| Compound | Space group | Case | Functional | Result |
|---|---|---|---|---|
| SrMg2Y | P4/mmm | (110) surface, 13.9 Å film | TASK | computed band gap 0.00 eV |
| Mg4AlSn | P4/mmm | - | r²SCAN | density of states N(E) averaged over approximately EF ± 0.2 eV 0.336 states/eV per atom |
| Cs2InF5 | P4/mmm, no. 123 | - | HSE | a-axis length 6.777 Å; lattice parameter c 4.260 Å |
| BaNi3Ga2 | P-1, no. 2 | - | GGA-PBEsol | E_form -0.32 eV/atom |